Computed values

rev-vdW-DF2 gives subsurface nitrogen occupying an interstitial position in Si-terminated NiSi$_2$(111) (2.0 N atoms/nm², lowest-energy site within 2.58 Å below the surface) (remark: a whole plane shifted sideways, so it may depend on the slab's size) a lowest of the three vibrational frequencies of N (host atoms fixed) of 400 cm^-1, a N local vibrational mode (LVM) frequency, middle of three, host frozen of 658 cm^-1 and a N local vibrational mode (LVM) frequency, highest of three, host frozen of 750 cm^-1. transition-state theory on r2SCAN+rVV10 predicts that an isolated W adatom on Cu(100) with 25% Al in the top layer (remark: not checked against measurements; the adatom is metastable, as it's lower once it enters or rearranges the surface; functionals disagree on its spin; the added element's arrangement is assumed) has a rate constant k$_{hop}$(25 °C) per path, easiest direction of 0.96 s⁻¹, a rate constant k$_{hop}$(100 °C) per path, easiest direction of 300 s⁻¹, a rate constant k$_{hop}$(250 °C) per path, easiest direction of 210000 s⁻¹ and a rate constant k$_{hop}$(400 °C) per path, easiest direction of 8e+06 s⁻¹. DFT (r2SCAN) predicts that an In atom (neighbours O at 2.09, 2.15, 2.55 and 2.64 Å; nearest metal In at 3.14 Å; 2.6 Å from the defect) with the most spin in its sphere at an O vacancy holding one H (charge 0; as H on metal; the missing O was bonded to 1 In and 2 Zn; nearest metals Zn at 1.8 Å, Zn at 1.8 Å, In at 2.6 Å, Ga at 3.3 Å and Ga at 3.7 Å) in amorphous In-Ga-Zn oxide (In:Ga:Zn = 1:2:1) (remark: a learned potential made the glass; this form is never the stable one in HSE06) has a s contribution to the local spin moment in the PAW sphere of 0.247 electrons, a p component of the local spin magnetization in the PAW sphere of 0.072 electrons and a d spin density integrated over the atom's PAW sphere of -0.002 electrons. hybrid DFT (HSE06) predicts that the fluorine-on-oxygen substitutional defect in InGaZnO$_4$ (amorphous, low density, 4.75 g/cm³) (substituting for O that had Zn neighbors at 1.95, 2.00 and 2.05 Å and one In at 2.06 Å, Fermi energy at the conduction band edge, with respect to ½F$_2$ and ½O$_2$) (remark: a learned potential made the glass; not checked against measurements; one site in one model) has an E$_{form}$, charge state +1 of -1.08 eV and an E$_{form}$, charge state -1 of 0.69 eV. r2SCAN on r2SCAN+rVV10 geometries gives reacted WCl5 (split into Cl3W (on W) and 2 × Cl (on W)) on bare W(110) (coverage 0.88 per nm²) (remark: other products may be lower) an electron work function (EWF) with adsorbate of 5.10 eV. B3LYP-D4/C-PCM predicts that the second intermediate in the aqueous oxidation of the Ga-As bond of Ga(OH)2(H2O)-AsH2 (a cluster model of GaAs) by H2O2 with H3O⁺ (3 further explicit waters, etchant at 1 mol/L, its parts already together, multistep oxidation; at this point: with the bond whole and no new group other than water on the metal after the oxidant has split) has an internuclear distance of the scissile Ga–As bond to the leaving group of 2.489 Å. LDA on r2SCAN+rVV10 geometries gives a Pca2_1 Hf$_{0.5}$Zr$_{0.5}$O$_2$(111) ferroelectric capacitor with Cu(111) electrodes under short-circuit boundary conditions (film thickness 6 cation planes, chemically ordered alloy, face-centered cubic copper strained in-plane to match the film, atomically sharp interfaces, single-domain state, P measured from cubic fluorite) (remark: the same calculation in r2SCAN+rVV10 missed its lab check; the electrode is strained by up to 5.7%; includes any change in the interface's bonding) a Φ$_n$(P away from electrode) − Φ$_n$(P toward electrode) of 0.13 eV. transition-state theory on optB88-vdW//r2SCAN+rVV10 gives the reaction [CH3O3S]* + MoCl5 → Cl* + [CH3O3S]MoCl4 at a full inhibitor layer of methanesulfonic acid (bound by MeSO3H + NH2* → CH3SO3* + NH3; 3.4 per nm²), less one molecule per cell, on amorphous Si$_3$N$_4$ with 4.3×10¹⁴ cm⁻² NH$_2$ and 4.3×10¹⁴ cm⁻² NH (in-plane cell area 1.16 nm², pressure of the gas 10 Pa) (remark: not checked against measurements; from a constrained structure, not a true saddle; its edge-sharing tetrahedra may be unusually reactive; one patch of a glass that a learned potential made; the slab has a lower form; with estimated vibrations) a log10 of the first-order rate constant for reaction of the adsorbed species, in s⁻¹, at 400 °C of -9.0. transition-state theory on rev-vdW-DF2//r2SCAN+rVV10 predicts that the reaction aniline → NHPh* + H* (by N-H scission, opening one of the surface's Si-O bonds) on SiO$_2$(101) (α-cristobalite, 4.9 surface Cl/nm²) (in-plane cell area 1.63 nm², pressure of the gas 10 Pa) (remark: this method missed its lab check on sticking probabilities; the product can fall back, so it assumes a further step that takes 1 s; with estimated vibrations) has a log10 of the net turnover frequency in s⁻¹ at 150 °C, neglecting competing reactions of -23.8, a log10 of the net turnover frequency in s⁻¹ at 250 °C, neglecting competing reactions of -22.0, a log10 of the net turnover frequency in s⁻¹ at 350 °C, neglecting competing reactions of -20.8 and a log10 of the net turnover frequency in s⁻¹ at 450 °C, neglecting competing reactions of -19.9. r2SCAN+rVV10//rev-vdW-DF2 gives SiHOCH$_3$* decomposition to CH$_3$O* and SiH* over the Si-terminated (210) facet of HfSi (lattice parameters ordered b < c < a) (remark: not checked against measurements) a reaction energy at infinite separation of the adsorbed species of 0.23 eV. PBE0-D3(BJ)/SMD//B3LYP-D4 predicts that the Si–O bond-breaking reaction of Si(OH)$_2$F-OSiH$_3$ (SiO$_2$ cluster model) in water with NH$_2$OH as the O-nucleophile (3 additional explicit water molecules, 1 M etchant, associative mechanism) (remark: this method missed its lab check) has an overall free-energy barrier ΔG‡ (25 °C, largest climb from the reactants or any earlier minimum) of 79.9 kJ mol⁻¹ and a log10 of the pseudo-first-order Eyring rate constant per bond in s⁻¹ at 25 °C and 1 mol/L etchant of -1.2. r2SCAN+rVV10 gives Co6 adsorbed on single-layer 1T-PtSe$_2$ (unreacted with the surface) (remark: this method missed its lab check; a larger cell may hold a lower, longer shape; rests on an intact structure that is metastable against reacting with the surface; the flat form isn't level) an energy of the heaped or upright form less the flat-lying form of -0.14 eV.